Calculated properties

* diamond cubic Si (Fd-3m), C–Sb complex (C_i–Sb_Si), charge +2, spin 1/2, about Cs symmetry, nucleus: Si with 4 Si at 2.29 to 2.36 Å, 3.39 Å from the atom with the most spin, mean of 2 alike: PBEsol on HSE06 geometries (remark: another electronic state than HSE06's) Voronoi atomic spin population ρ 0.011 electrons
* 4H-SiC, C–C complex (C_i–C_i), 4H polytype, charge +1, spin 1/2, about Cs symmetry, nucleus: Si with 4 C at 1.81 to 1.86 Å, 2.68 Å from the atom with the most spin: PBEsol on HSE06 geometries Voronoi atomic spin population ρ 0.073 electrons